DFT results

1. monoclinic ordered InP0.8As0.2 (C2/m): mBEEF density of states within about 0.4 eV of the Fermi level 0.464 states/eV per atom
2. tetragonal BaIrRhP2 (I-4m2), (1 0 0) surface, 5.9 Å film: BLYP (remark: doubtful: the cells may differ in a second way, such as a distortion that only some of them made, so their differences needn't come from the stated change) work function 3.73 eV